Task: estimate the HSE06 result for Ni7 Ti5(10-10) in P-3m1 (12.4 Å film) (remark: doubtful: it includes the strain energy of another functional's geometry).
Answer: surface energy per unit area 2.15 J m-2

Q: What does PET-OMat-S (machine-learned potential) give for Ag1 Au2 Ca3 In3(10-10) in P-62m (6.8 Å film)?
A: The surface energy per unit area is 0.74 J m-2.

Q: What does r²SCAN+D4 give for the (110) surface of Rb2HgO2 in I4/mmm (5.8 Å film)?
A: The surface energy per unit area is 0.23 J m-2.

Task: estimate the HISS result for the (100) surface of Fe8Co2Si in C2/m (13.7 Å film) (remark: doubtful: it includes the strain energy of another functional's geometry).
Answer: surface energy per unit area 2.23 J m-2

Task: estimate the HSE06 result for Fe5 Rh1(100) in C2/m (12.9 Å film) (remark: doubtful: it includes the strain energy of another functional's geometry).
Answer: surface energy per unit area 2.00 J m-2

Task: estimate the PBEsol result for In5 Ti2 Zr1(100) in I4/mmm (8.5 Å film).
Answer: surface energy per unit area 1.32 J m-2

Task: estimate the r²SCAN+rVV10 result for Co3 Ni3 Pd2(11-20) in R3m (6.4 Å film) (remark: doubtful: it includes the strain energy of another functional's geometry).
Answer: surface energy per unit area 2.30 J m-2

Task: estimate the EAM (force field) result for the (001) surface of Co2Ni3 in I4/mmm (17.5 Å film).
Answer: surface energy per unit area 2.44 J m-2

Q: What does HSE06 give for Ag3 Pt1(11-20) in R-3m (8.4 Å film) (remark: doubtful: it includes the strain energy of another functional's geometry)?
A: The surface energy per unit area is 1.14 J m-2.

Task: estimate the HSE12 result for the (100) surface of TiRh5Zn2 in I4/mmm (9.8 Å film) (remark: doubtful: it includes the strain energy of another functional's geometry).
Answer: surface energy per unit area 2.25 J m-2

Q: What does HSE06 give for beta-RbCO2(010) (16.9 Å film) (remark: doubtful: it includes the strain energy of another functional's geometry)?
A: The surface energy per unit area is 1.63 J m-2.

Q: What does r²SCAN+rVV10 give for the (110) surface of RhNi2Al3 in P4/mmm (12.3 Å film)?
A: The surface energy per unit area is 2.08 J m-2.